First-principles data

WNi2 (space group No. 71), on the lattice of WPt2 | HSE06 | frequency of the lowest Γ-point optical mode (negative values denote imaginary frequencies): 79.85 cm^-1
In4P3As (space group P3m1) | HSE06 | frequency of the lowest Γ-point optical mode (negative values denote imaginary frequencies): 41.82 cm^-1
La2Cu (space group P-3m1) | HSE06 | frequency of the lowest Γ-point optical mode (negative values denote imaginary frequencies): 43.88 cm^-1
SrCaF4 (space group No. 141) | PBEsol | frequency of the lowest Γ-point optical mode (negative values denote imaginary frequencies): 112.8 cm^-1 | one-third of the trace of the high-frequency dielectric tensor: 2.309 | polarization-averaged long-wavelength refractive index: 1.520 | linear birefringence (e-ray index minus o-ray index): -0.001
Au2In (space group No. 140) | PBEsol | frequency of the lowest Γ-point optical mode (negative values denote imaginary frequencies): 33.19 cm^-1 | 300 K lattice-scattering resistivity in the basal plane: 13.00 micro-ohm cm | phonon-limited electrical resistivity ρc at 300 K: 8.402 micro-ohm cm | electron-phonon coupling constant λ: 0.410 | electron mean free path λ (300 K): 12.08 nm
In5P4Sb (space group No. 8), +3% uniaxial strain along [100], other dimensions held | r²SCAN | frequency of the lowest Γ-point optical mode (negative values denote imaginary frequencies): 45.62 cm^-1
LaRhGa6 (space group No. 123) | PET-OMAD-S (machine-learned potential) | frequency of the lowest Γ-point optical mode (negative values denote imaginary frequencies): 36.60 cm^-1
In3GaTe2Se2 (space group No. 160), +1.5% shear strain between [1-100] and [11-20] | r²SCAN+D3(BJ) | frequency of the lowest Γ-point optical mode (negative values denote imaginary frequencies): 17.15 cm^-1
Cu2PS4 (space group No. 121), -1.2% biaxial strain in the (001) plane | r²SCAN | frequency of the lowest Γ-point optical mode (negative values denote imaginary frequencies): 92.12 cm^-1
3R-ScCuO2, +1.5% biaxial strain in the (11-20) plane, other dimensions held | PBEsol | frequency of the lowest Γ-point optical mode (negative values denote imaginary frequencies): 135.3 cm^-1
Ga4Al2PSb5 (space group No. 156) | PBEsol | frequency of the lowest Γ-point optical mode (negative values denote imaginary frequencies): 29.47 cm^-1
PbGe5 (space group P-4m2) | PET-OMAD-S (machine-learned potential) (remark: metallic, and in good metals electrons carry most of the heat; the lattice part leaves out scattering by electrons, so may be too high) | frequency of the lowest Γ-point optical mode (negative values denote imaginary frequencies): 25.26 cm^-1 | direction-averaged lattice contribution to the thermal conductivity at 300 K: 6.073 W/(m K) | lattice thermal conductivity κ⊥ (normal to c) at 300 K: 7.542 W/(m K) | lattice contribution to the c-axis thermal conductivity at 300 K: 3.136 W/(m K) | κl,avg (300 K, no isotope scattering): 6.305 W/(m K)
Sr2Au3Ge (space group No. 166), +0.75% biaxial strain in the (0001) plane | HSE06 | frequency of the lowest Γ-point optical mode (negative values denote imaginary frequencies): 33.37 cm^-1
LiLuPtSn (space group No. 216) | LDA | frequency of the lowest Γ-point optical mode (negative values denote imaginary frequencies): 130.3 cm^-1 | one-third of the trace of the high-frequency dielectric tensor: 18.33 | polarization-averaged long-wavelength refractive index: 4.281 | linear birefringence (e-ray index minus o-ray index): 0.000
Rb2NaInF6 (space group No. 87), +2.4% biaxial strain in the (110) plane | PBEsol (remark: doubtful: the cell may not be fully relaxed) | frequency of the lowest Γ-point optical mode (negative values denote imaginary frequencies): 15.38 cm^-1
Hf2GaN (space group P63/mmc), +1.5% uniaxial strain along [1-100] | PBEsol | frequency of the lowest Γ-point optical mode (negative values denote imaginary frequencies): 57.51 cm^-1